First-principles data

Crystal; Space group; Theory; Remark; Magnetic moment [μB per atom]
orthorhombic ScBa₂KS₄; Cmmm; r2SCAN+rVV10; -; 0.00
monoclinic KLi(OH)₂·H₂O; Cc; r2SCAN+rVV10; -; 0.00
Na2Si3O7; C2/c; r2SCAN; -; 0.00
triclinic Be₇B₂₆; P1; r2SCANh; -; 0.00
tetragonal Co₄Fe₉Y₆Sb; I4/mcm; r2SCAN; the magnetic order is undecided; 0.00
orthorhombic AlLuF₆; Imma; r2SCAN; -; 0.00
orthorhombic Be₄SiN₄; Cmcm; PBE; -; 0.00
rhombohedral EuSrLi₂F₆; R32; r2SCAN; -; 0.70
orthorhombic EuTe₂; Pnma; PBE; -; 0.00
tetragonal CuCe₂As₄; I4̄m2; PBE; -; 0.00
tetragonal CuNi₃; I4/mmm; PBE; -; 0.40
orthorhombic ZnSiO₃; Cmme; r2SCAN; -; 0.00